{"compound": "a-SiO₂ (4.1 OH/nm²)", "system": "reaction O-H* + MoO2Cl2 → O-MoO2Cl* + HCl at a full inhibitor layer of 1,2,4-triazole (bound by triazole + OH* → C2H2N3* + H2O; 3.4 per nm²), 1.45 nm² periodic slab model", "method": "HSE06-D3(BJ)//r2SCAN+rVV10", "remark": "not checked against measurements; one patch of a glass that a learned potential made; the slab has a lower form", "apparent activation energy relative to the separated reactants [eV]": 1.58, "E_a from the adsorbed state [eV]": 2.73, "energy of the adsorbed products relative to the separated reactants [eV]": 1.21, "overall energy change of reaction from isolated reactants to isolated products [eV]": 0.76}
{"compound": "tBuCOOH adsorbed on Ru(0001), with a quarter layer of O in hcp hollows (2×2)", "system": "intact molecule, surface coverage 0.99 nm^-2", "method": "r2SCAN+rVV10", "distortion energy of the surface on adsorption [eV]": 0.05, "adsorbate strain energy (distortion/interaction analysis) [eV]": 0.17, "ΔE_int of the deformed adsorbate and slab [eV]": -1.80, "ΔE_c,nl on adsorption (nonlocal dispersion term) [eV]": -0.47}
{"compound": "the gas-phase dissociation Ir(CNMe)⁻ → Ir⁻ + CNMe", "system": "CNMe: methyl isocyanide", "method": "ωB97M-V//ωB97X-D3(BJ)", "remark": "not checked against measurements; unsure, as CCSD(T) disagrees; includes a large, rough spin-orbit shift", "ΔE_diss(0 K) [eV]": 1.66}
{"compound": "clean TiO₂ anatase (101)", "system": "ordered monolayer of the carboxylic acid C11H5F17O2 (R-COOH → RCOO* + H*, R = 1H,1H,2H,2H-perfluorodecyl, H* on a surface anion), Γ = 2.07 molecules nm⁻², 2/cell", "method": "rev-vdW-DF2", "remark": "this kind of calculation missed its lab check; such changes were mostly too negative", "ΔΦ (vacuum level shift, no band bending) [eV]": -0.46}
{"compound": "Mo_4/GaN(101̄0) (clean surface)", "system": "unreacted adsorbed state", "method": "rev-vdW-DF2", "remark": "the same calculation in r2SCAN+rVV10 missed its lab check; rests on an intact structure that is metastable against reacting with the surface", "energy of the heaped or upright form less the flat-lying form [eV]": 0.60}
{"compound": "the reaction SiCl2F2* → SiCl2F* + F* on Si-terminated C49-TiSi2(021) (axes a < c < b)", "method": "r2SCAN+rVV10//rev-vdW-DF2", "remark": "the same calculation in rev-vdW-DF2 missed its lab check", "activation energy from the adsorbed reactant [eV]": 0.89, "TS energy vs. gas-phase reactant [eV]": 0.58}
{"compound": "cubic RuSi", "space_group": "Pm3̄m", "system": "unsupported (100) film with a thickness of 0.73 nm, made, 5-layer slab, Si-terminated on both sides", "method": "PBEsol on rescaled r2SCAN geometries", "largest atomic moment, m_max [μ_B]": 0.12, "lowest signed atom-resolved magnetic moment (positive along the largest moment) [μ_B]": 0.00, "net magnetic moment per 5-atom cell (sum of atomic moments) [μ_B]": 0.42}
{"compound": "aqueous cleavage of the Si-O bond of Si(OH)2F-OSiH3 (a cluster model of SiO2) by water (helped by NH4⁺)", "system": "explicit solvation by 3 further H2O, 1 mol dm⁻³ etchant, by an associative mechanism", "method": "ωB97M-V/C-PCM//B3LYP-D4", "remark": "this method missed its lab check; in ωB97M-V/SMD it lies below a neighboring minimum, so is no barrier from that side", "ΔG‡(TS2, H transfer) measured from the separated reactants at 25 °C [kJ/mol]": 61.7, "Gibbs free energy of TS3 (H transfer) relative to the separated reactants at 25 °C [kJ/mol]": 59.2}
{"compound": "wurtzite ZnO", "space_group": "P63mc", "system": "N on O's site next to a vacancy of Zn, charge 0, spin 1/2, about C1 symmetry, nucleus: O with 4 Zn at 1.92 to 1.99 Å, 2.79 Å from the atom with the most spin", "method": "r2SCAN on HSE06 geometries", "remark": "this charge is never the stable one; in a test radical the isotropic part was over 25% off the all-electron value", "isotropic part of the ¹⁷O hyperfine tensor [MHz]": -0.93, "¹⁷O dipolar hyperfine coupling T (A∥ = a_iso + 2T) [MHz]": -3.04}
{"compound": "gaseous Ru(CO)3(N2)⁻", "system": "doublet, anion of: tricarbonyl(dinitrogen)ruthenium", "method": "ωB97X-D3(BJ)", "smallest ruthenium–carbon internuclear separation (central atom to ligand) [Å]": 1.862, "max. central atom-ligand distance d(Ru-C) [Å]": 1.885, "r(Ru-N) (center to ligand) [Å]": 2.028, "narrowest C–Ru–C angle [deg]": 93, "largest ∠C–Ru–C [deg]": 125, "smallest ∠(C–Ru–N) [deg]": 101}
{"compound": "dissociation of adsorbed SiH₂SiH₂ into 2 adsorbed SiH₂ on Si-terminated TiSi(210) (b < c < a setting)", "method": "harmonic transition-state theory on r2SCAN+rVV10//rev-vdW-DF2", "remark": "the same calculation in rev-vdW-DF2 missed its lab check on barriers; the saddle has no imaginary mode on a rigid slab", "log10 of the forward rate coefficient in s⁻¹ at 200 °C": 3.3, "log10 of the forward rate coefficient in s⁻¹ at 300 °C": 5.0, "log10 of the forward rate coefficient in s⁻¹ at 400 °C": 6.2, "log₁₀(k_−1/s⁻¹), reverse step, per site with θ = 1 for each reacting adsorbate, T = 300 °C": 8.7}
{"compound": "gas-phase reaction SiH3(vinyl) → SiH4 + C2H2", "method": "PBE0-D3(BJ)", "remark": "not checked against measurements", "molar enthalpy of reaction, Δ_rH_m, at 298 K [kJ/mol]": 194.0, "entropy of reaction, ΔS_rxn (T = 298 K, P = 1 bar) [J/(mol K)]": 118}
{"compound": "half-monolayer (2×1) phase of O in triply coordinated sites on Mo(110)", "system": "C atom (bonded to 3 H and Hf, and to 2 Mo of the surface) of intact adsorbed HfCp2Me2, adsorbed at an areal density of 0.89/nm²", "method": "PBEsol ΔSCF on r2SCAN+rVV10 geometries", "remark": "not checked against measurements; at best metastable, as a reacted form is lower", "core-level C 1s binding-energy shift (relative to C bonded to 3 H and Hf in gaseous HfCp2Me2, after adding the adsorbate-free surface's work function) [eV]": 1.16}
{"compound": "reaction Ir(EtCp)* + H* → Ir* + EtCpH* on Ir(211)", "system": "EtCpH: 1-ethylcyclopentadiene", "method": "rev-vdW-DF2", "remark": "this method puts whole depositions too far uphill", "reaction energy for separately adsorbed reactants and products [eV]": 0.36}
{"compound": "elementary step SiCl₃OH* + * → SiCl₃* + OH* on Si-terminated Mo₅Si₃(110)", "method": "harmonic transition-state theory on RPBE//rev-vdW-DF2", "remark": "the saddle is mainly another motion than the bond's breaking", "log₁₀(k_−1/s⁻¹), reverse step, per site with θ = 1 for each reacting adsorbate, T = 300 °C": 4.0, "log₁₀ of the surface reaction probability per collision from the gas phase at 300 °C": -14.3}
{"compound": "low-density non-crystalline InGaZnO₄ (mass density 5.53 g/cm³)", "system": "O atom (bonded to 3 In and 1 Ga; 2.39 Å from the defect) at an O vacancy (charge +2; the missing O was bonded to 3 In and 1 Ga; nearest metals Ga at 2.1 Å, In at 2.3 Å, In at 2.6 Å, In at 2.6 Å and Ga at 3.3 Å)", "method": "DFT (r2SCAN)", "remark": "not checked against measurements; a learned potential made the glass; includes a lasting rearrangement of the glass; without the cell's charged background, about 0.2 eV higher per unit of positive charge; with the core hole its sign may differ", "initial-state O 1s core-level binding energy shift relative to the O average in the defect-free film [eV]": 0.71, "O 1s binding energy shift in the initial-state approximation, relative to the same atom without the defect [eV]": 0.51}
{"compound": "an antiparallel bilayer of SnS2 in AbC AcB stacking", "system": "at -2% biaxial strain, sites lettered from the bottom, anions in capitals", "method": "DFT (LDA)", "remark": "not checked against measurements", "valence band edge E_v relative to the vacuum above the top surface [eV]": -6.634, "E_CBM w.r.t. the vacuum above the top surface [eV]": -5.406}
{"compound": "pristine W(110)", "system": "bis(cyclopentadienyl)dimethylhafnium adsorbed on a full inhibitor layer of trimethoxy(propyl)silane (bound by Si(nPr)(OMe)3 → SiC5H13O2* + CH2O* + ½ H2; 2.0 per nm²), less one molecule per cell,, 1.48 nm² periodic slab model", "method": "optB88-vdW//r2SCAN+rVV10", "remark": "not checked against measurements; the reference layer relaxed to a lower form", "adsorption energy for molecular (undissociated) adsorption, negative if favorable [eV]": -1.56}
{"compound": "digenite (Cu₉S₅)", "system": "structure optimized with r2SCAN", "method": "LAK + Boltzmann transport with a constant mean free path", "remark": "the same calculation in r2SCAN missed its lab check; so anisotropic that a polycrystal's value can lie far from the mean", "apparent carrier concentration from the magnitude of the mean Hall coefficient at 295 K [×10²² cm⁻³]": 0.497, "Hall mobility at 295 K normalized to a 1 nm mean free path [cm2/V·s]": 4.10}
{"compound": "gas-phase CO⁺ formation via e⁻ + CoH(CO)₃ → CoH(CO)₂ + CO⁺ + 2e⁻", "method": "ωB97M-V//ωB97X-D3(BJ)", "remark": "not checked against measurements; unsure, as CCSD(T) disagrees; the double hybrid and the other functionals disagree", "thermodynamic energy threshold E_thr at 0 K [eV]": 15.33}
{"compound": "ZrO₂:Ta,N (antipolar Pbca, Ta = 12.5% of cations, N = 6.25% of anions)", "system": "fully relaxed Zr₂₈Ta₄O₆₀N₄ supercell, one special quasi-random structure", "method": "DFT-PBEsol", "remark": "not checked against measurements", "shortest axis of the pseudocubic unit cell [Å]": 5.002, "intermediate edge length of the pseudocubic cell [Å]": 5.063, "longest pseudocubic lattice parameter [Å]": 5.230}
{"compound": "aqueous cleavage of the Si-N bond of Si(OH)3-NH2 (a cluster model of silicon nitride) by water (helped by NH4⁺)", "system": "explicit solvation by 3 further H2O, 1 mol dm⁻³ etchant, associative mechanism as an alternative to the lowest route found", "method": "LC-ωPBE-D3(BJ)/SMD//B3LYP-D4", "remark": "this method missed its lab check; a structure keeps a stray imaginary mode; ωB97M-V's Si-N barriers are far below those from measured etch rates", "largest free energy barrier at 25 °C measured from the reactants or any preceding minimum [kJ/mol]": 47.1}
{"compound": "reaction CH* → C* + H* on Si-terminated PtSi(011) (axes b < a < c)", "method": "rev-vdW-DF2", "remark": "the surface itself rearranges", "carbon-hydrogen distance in the activated complex (bond being broken) [Å]": 1.95, "magnitude of the imaginary vibrational wavenumber at the saddle point, slab kept rigid [cm^-1]": 529, "net QTAIM charge on the adsorbate in the transition state [e]": -1.59, "ZPVE correction to the forward barrier height [eV]": -0.16}
{"compound": "gas-phase DEA reaction BHBr + e⁻ → BBr⁻ + H", "method": "ωB97M-V//ωB97X-D3(BJ)", "remark": "not checked against measurements", "thermodynamic energy threshold E_thr at 0 K [eV]": 2.55}